## ZnAg2La5 (I4/mcm, no. 140)
r²SCAN results
ρλ along the worst axis: 23.4 ×10⁻¹⁶ Ω m²
transport spin polarization P_t: -1 %